DFT results

monoclinic TaSn3Nd3PbO14 (C2/c) | r²SCAN | phononic thermal conductivity κph parallel to the crystallographic a axis at room temperature from the BTE at the r2SCAN level: 1.65 W/mK | lattice thermal conductivity along the b axis at room temperature (BTE, r2SCAN): 1.45 W/mK | lattice thermal conductivity along the c axis at room temperature (BTE, r2SCAN): 1.78 W/mK | MFP below which phonons contribute 50% of κ_lat at room temperature (r²SCAN, BTE): 5.1 nm | average LTC at room temperature excluding isotope scattering, from r2SCAN Boltzmann transport calculations: 1.61 W/mK | four-phonon scattering fraction for heat-carrying modes at room temperature from the Boltzmann transport equation with r2SCAN: 19.0 %
(331) cubic AlBeNi2 surface (Fm-3m), ISPIN = 1 | r²SCAN | specific surface energy: 2.19 J/m²